{"formula": "nickel at the (10-11)[1-210] symmetric tilt grain boundary in hcp ruthenium", "case": "substitutional at the most compressed Ru site, one solute per 0.66 nm²", "xc": "r2SCAN meta-GGA", "remark": "this method missed its lab check", "impurity segregation energy with respect to the substitutional position in bulk Ru (negative = attractive) [eV]": -0.48}